sapphire (aluminum oxide), interstitial aluminum, +2 charge state, S = 1/2, symmetry close to C3 by DD-PBE0 on HSE06 geometries (remark: this charge is never the stable one) -> N↑ − N↓ summed over all Al atoms 0.57 electrons, N↑ − N↓ summed over all O atoms 0.43 electrons